Calculated properties

[r2SCAN] Ru₂ZrSiGe in Pmmn, #59, superlattice with 2/2 periodicity: average nearest-neighbor distance around Ge (CN = 5) = 2.397 Å
[r2SCAN] ZrPdPtSiGe in C222, 2 + 2 superlattice: average nearest-neighbor distance around Ge (CN = 5) = 2.445 Å